Computed values

1. a-In-Ga-O (cation ratio In:Ga = 1:1), O atom (bonded to 1 In and 2 Ga; 2.87 Å from the defect) at an O vacancy (charge +2; the missing O was bonded to 1 In and 2 Ga; nearest metals Ga at 1.7 Å, Ga at 1.8 Å, In at 2.1 Å, Ga at 2.9 Å and Ga at 3.2 Å): r2SCAN (remark: not checked against measurements; a learned potential made the glass; includes a lasting rearrangement of the glass; without the cell's charged background, about 0.2 eV higher per unit of positive charge; with the core hole its sign may differ) initial-state O 1s core-level shift (CLS) from the mean O binding energy in the defect-free film 0.21 eV, O 1s BE shift (initial state only, same atom, defective minus pristine) 0.18 eV